{"compound": "a-SiO₂ functionalized with OH at 4.1 groups/nm²", "system": "C atom (in C4H10O2Si; bonded to 2 H, O and C; one of 2 alike) of the adsorbed product of the step O-H* + O-Si(OEt)3* → (O)2Si(OEt)2* + EtOH (earlier: Si(OEt)4 binds at O-H and loses OEt as EtOH), θ = 0.69 nm⁻²", "method": "r2SCAN on r2SCAN+rVV10 geometries", "remark": "one small patch, and a learned potential made the glass; the surface is metastable, as it has a lower form; the product may have lower forms", "Bader charge of C (ground state) [e]": 0.43, "Bader charge of C (with the core hole, counting its charge) [e]": -0.57, "adsorbate's gain of Bader electrons with the core hole (which overstates the charge transfer)": 0.09}
{"compound": "hydroxylated m-HfO₂(-111) with terminal and bridging OH coverages of 2.3 and 2.3 nm⁻²", "system": "C atom (in C7H11HfN; bonded to 3 H and N; one of 2 alike) of the adsorbed product of the step O-H* + O-Hf(C5H5)(NMe2)2* → (O)2Hf(C5H5)(NMe2)* + HNMe2 (earlier: HfCp(NMe2)3 binds at O-H and loses NMe2 as HNMe2), θ = 0.76 nm⁻²", "method": "r2SCAN on r2SCAN+rVV10 geometries", "remark": "the product may have lower forms", "Bader charge of C (ground state) [e]": 0.30, "Bader charge of C (with the core hole, counting its charge) [e]": -0.80, "adsorbate's gain of Bader electrons with the core hole (which overstates the charge transfer)": 0.16, "range of the initial-state C 1s shifts over the like atoms (highest less lowest) [eV]": 0.18}
{"compound": "bare (0001)-oriented ruthenium surface", "system": "C atom (bonded to 3 H and Si; one of 3 alike) of intact adsorbed SiMe3(OMe), θ = 0.99 nm⁻²", "method": "r2SCAN on r2SCAN+rVV10 geometries", "remark": "the hole is probably overscreened in this small cell; a charge-transfer final state, so the main line may lie higher", "Bader charge of C (with the core hole, counting its charge) [e]": -1.43, "adsorbate's gain of Bader electrons with the core hole (which overstates the charge transfer)": 0.51}
{"compound": "clean (100)-oriented TiN surface", "system": "C atom (in C2H6N; bonded to 3 H and N; one of 2 alike) of reacted Sn(NMe2)4 (split into C6H18N3Sn (on Ti) and C2H6N (on Ti)), θ = 0.86 nm⁻²", "method": "r2SCAN on r2SCAN+rVV10 geometries", "remark": "other products may be lower", "Bader charge of C (ground state) [e]": 0.38, "Bader charge of C (with the core hole, counting its charge) [e]": -0.77, "adsorbate's gain of Bader electrons with the core hole (which overstates the charge transfer)": 0.51, "range of the initial-state C 1s shifts over the like atoms (highest less lowest) [eV]": 0.07}
{"compound": "bare (110)-oriented molybdenum surface", "system": "C atom (bonded to O and Ru, and to 3 Mo of the surface) of intact adsorbed RuCpEt(CO)2, θ = 0.89 nm⁻²", "method": "r2SCAN on r2SCAN+rVV10 geometries", "Bader charge of C (ground state) [e]": -0.07, "Bader charge of C (with the core hole, counting its charge) [e]": -0.64, "adsorbate's gain of Bader electrons with the core hole (which overstates the charge transfer)": 1.06}
{"compound": "bare (111)-oriented iridium surface", "system": "C atom (bonded to 3 H and Pt; C-Pt 2.03 Å; one of 2 alike) of intact adsorbed Pt(MeCp)Me3, θ = 0.98 nm⁻²", "method": "r2SCAN on r2SCAN+rVV10 geometries", "remark": "a charge-transfer final state, so the main line may lie higher", "Bader charge of C (with the core hole, counting its charge) [e]": -1.05, "adsorbate's gain of Bader electrons with the core hole (which overstates the charge transfer)": 0.89}